RuGe in Pm-3m, uniaxial [001] strain of +2.4%, laterally clamped; GGA-PBEsol; mean nearest-neighbour (NN) spacing: 2.618 Å; minimum first-shell distance around Ge: 2.618 Å; distance from germanium to the furthest atom in its first coordination sphere: 2.618 Å
WHfS3Te in P3m1; MACE-MPA-0 (machine-learned potential) (remark: doubtful: it includes the strain energy of another functional's geometry); ΔHf: -0.70 eV/atom
GeSi3O8 in C2/m, +2% biaxial strain in the (010) plane, other dimensions held; r2SCAN meta-GGA; electron effective mass m*: 0.43 m0
MgVPCl in P4/mmm, -2.25% biaxial strain in the (001) plane, other dimensions held; SevenNet-l3i5 (machine-learned potential) (remark: doubtful: it relaxed to a cell whose proportions differ from the given one's by over 8%); energy relative to the unstrained structure: 8.999 meV per atom; mean in-plane stress (negative in compression): -3.439 GPa
NbMoPt6 in P-6m2, uniaxial strain ∥ [0001]: +2%; GGA-PBEsol; cell volume per atom: 15.3 Å³ per atom
SnSiO4 in Cmmm, uniaxial strain ∥ [100]: -0.8%; CHGNet 0.3.0 (machine-learned potential); cell volume per atom: 10.1 Å³ per atom
L12 LaSn3 in Pm-3m, +1.5% uniaxial strain along [001]; PET-MAD-S 1.6 (machine-learned potential); energy relative to the unstrained structure: 0.890 meV per atom; uniaxial stress (tension positive): 0.632 GPa
In6AlAs4Sb3 in Imm2; DFT-LDA; distance from indium to the furthest atom in its first coordination sphere: 2.764 Å
IrCu in Cmmm; TPSS; cell volume per atom: 13.5 Å³ per atom
hafnium nitride in P63/mmc, initially NiAs-type; PET-MAD-S 1.6 (machine-learned potential); ΔHf: -1.55 eV/atom; vs experimental value: HfN (B1, Fm-3m): formation enthalpy -88.2 kcal/mol (298 K)
HfNbSe4, freestanding sheet, uniaxial ΔL/L0 = +1% along the in-plane direction orthogonal to a shortest lattice vector; SCAN; near-Fermi-level density of states (DOS, window half-width ≈ 0.2 eV): 0.372 states/eV per atom
Ni6AuCu2Sn3 in Immm; MACE-MPA-0 (machine-learned potential); cell volume per atom: 13.9 Å³ per atom